DFT results

## trigonal CaCo$_{2}$O$_{6}$ in P-31m, on the lattice of CaIr2O6
r²SCAN results
remark: without LO-TO splitting
highest zone-center phonon: 610 cm⁻¹

## hexagonal Mn$_{3}$Pt in P6$_{3}$/mmc
r²SCAN results
remark: doubtful: a missing or small moment may come from starting with too little spin, or none; without LO-TO splitting
highest zone-center phonon: 322 cm⁻¹

## Mg2Zn3Te5 in I-4m2
r²SCAN results
remark: without LO-TO splitting
highest zone-center phonon: 304 cm⁻¹

## rhombohedral GeBiTe$_{3}$ in R-3, +4.5% uniaxial strain along [1-100], other dimensions held
rVV10 results
remark: without LO-TO splitting
highest zone-center phonon: 261 cm⁻¹

## Ni6FeSb in Cmmm
PET-OMat-S (machine-learned potential) results
remark: without LO-TO splitting
highest zone-center phonon: 282 cm⁻¹

## monoclinic AlB$_{3}$P$_{3}$As in Pm
LDA results
remark: without LO-TO splitting
highest zone-center phonon: 774 cm⁻¹

## LaAgTe in P4/nmm, -1.5% uniaxial strain along [100]
r²SCAN results
remark: without LO-TO splitting
highest zone-center phonon: 142 cm⁻¹

## Mg2Hg4Se5S in Cm, +1.5% biaxial strain in the (100) plane
HSE06 results
remark: without LO-TO splitting
highest zone-center phonon: 324 cm⁻¹

## tetragonal HfTa$_{2}$Mo in P4/mmm
PBEsol results
remark: without LO-TO splitting
highest zone-center phonon: 206 cm⁻¹

## Ta4CuNi2 in Cmmm
HSE06 results
remark: without LO-TO splitting
highest zone-center phonon: 315 cm⁻¹

## trigonal ZnNbF$_{6}$ in P312, +2.4% biaxial strain in the (0001) plane, other dimensions held
PBEsol results
remark: without LO-TO splitting
highest zone-center phonon: 588 cm⁻¹

## SrSb3 in C2/m
PBEsol results
remark: without LO-TO splitting
highest zone-center phonon: 166 cm⁻¹

## orthorhombic Sc$_{2}$TaRu$_{3}$Si$_{3}$ in Amm2
PET-MAD-S 1.6 (machine-learned potential) results
remark: without LO-TO splitting
highest zone-center phonon: 393 cm⁻¹

## tetragonal La$_{2}$CuSiAl$_{6}$ in P4mm
PBEsol results
remark: without LO-TO splitting
highest zone-center phonon: 381 cm⁻¹

## tetragonal K$_{5}$AuO$_{2}$Se in P4/mmm, on the lattice of K5AuO2Te
HSE06 results
remark: without LO-TO splitting
highest zone-center phonon: 587 cm⁻¹

## rhombohedral Mg$_{5}$Sn$_{3}$Se$_{8}$ in R-3m
PBEsol results
remark: without LO-TO splitting
highest zone-center phonon: 248 cm⁻¹